Calculated properties

[one-shot HSE06 on r²SCAN+rVV10 orbitals and geometries] a free-standing (001) film of 6 cation layers cut from polar orthorhombic (Pca21) HfO2, polar axis c, with 1 × (O replaced by N on the positive face and O replaced by F on the negative face) per 26 Å² cell (remark: not checked against measurements): surface energy (mean of both faces, relative to the crystal and free HF and NH3 and H2O at 0 K) = 2.21 J/m2, energy relative to the bulk monoclinic (P21/c) phase and free HF and NH3 and H2O at 0 K = 675.3 meV per cation, energy of the crystal that it was cut from relative to the bulk monoclinic (P21/c) phase = 71.9 meV per cation
[LDA on r²SCAN+rVV10 geometries] free-standing (111) slab of monoclinic (P21/c) ZrO₂ with 8 cation layers, with 4 H2O taken up on each face per 49 Å² cell (remark: the same calculation in r2SCAN+rVV10 missed its lab check): surface energy (mean of both faces, relative to the crystal and free H2O at 0 K) = -0.51 J/m2, energy change from the bare film (per H2O taken up, negative if favorable) = -1.566 eV